DFT results

hybrid DFT (HSE06) predicts that tin-site tungsten (W_Sn) in cassiterite (tin dioxide) (charge +1, spin 1/2, about D2h symmetry, nucleus: W with 6 O at 1.95 to 1.99 Å, part of the defect and with the most spin) (remark: transition-metal guests' couplings missed their lab check; sensitive to the k-mesh; the orbital term is left out, and may be large; the isotropic part lacks core polarization; in a test radical the isotropic part was over 25% off the all-electron value) has an axial part b of the tungsten-183 hyperfine interaction (A∥ = a_iso + 2b) of -33.6 MHz.
r²SCAN on HSE06 geometries predicts that the tungsten-lithium pair (W_In–Li_Zn) in InGaZnO4 (IGZO) in P2/m (Ga and Zn ordered in rows, charge +1, spin 1/2, on the In site with 6 O at a mean 2.19 Å, about C1 symmetry, nucleus: W with 6 O at 1.85 to 2.08 Å, part of the defect and with the most spin) (remark: transition-metal guests' couplings missed their lab check; sensitive to the k-mesh; the orbital term is left out, and may be large; the isotropic part lacks core polarization; in a test radical the isotropic part was over 25% off the all-electron value) has an axial part b of the tungsten-183 hyperfine interaction (A∥ = a_iso + 2b) of -28.3 MHz.
r²SCAN on HSE06 geometries gives the tungsten-scandium pair (W_Hf–Sc_Hf) in baddeleyite-type hafnia (charge 0, spin 1/2, about C1 symmetry, nucleus: W with 7 O at 1.90 to 2.22 Å, part of the defect and with the most spin) (remark: transition-metal guests' couplings missed their lab check; the orbital term is left out, and may be large; the isotropic part lacks core polarization; in a test radical the isotropic part was over 25% off the all-electron value) an axial part b of the tungsten-183 hyperfine interaction (A∥ = a_iso + 2b) of 30.9 MHz.
DD-PBE0 on HSE06 geometries gives titanium-site tungsten (W_Ti) in rutile titanium dioxide in P42/mnm (charge 0, spin 1, about Cs symmetry, nucleus: W with 6 O at 1.87 to 1.99 Å, part of the defect, 3.61 Å from the atom with the most spin) (remark: transition-metal guests' couplings missed their lab check; the orbital term is left out, and may be large; the isotropic part lacks core polarization) an axial part b of the tungsten-183 hyperfine interaction (A∥ = a_iso + 2b) of -13.0 MHz.
PBEsol on HSE06 geometries gives the tungsten-nitrogen pair (W_Hf–N_O) in ordered Hf0.5Zr0.5O2 in Pc (polar orthorhombic phase, Hf and Zr in alternate (001) planes, charge 0, spin 1/2, on the O site with 2 Hf and 1 Zr at a mean 2.11 Å, about C1 symmetry, nucleus: W with 1 N at 1.77 Å and 5 O at 1.99 to 2.30 Å, part of the defect and with the most spin) (remark: transition-metal guests' couplings missed their lab check; the orbital term is left out, and may be large; the isotropic part lacks core polarization) an axial part b of the tungsten-183 hyperfine interaction (A∥ = a_iso + 2b) of -33.2 MHz.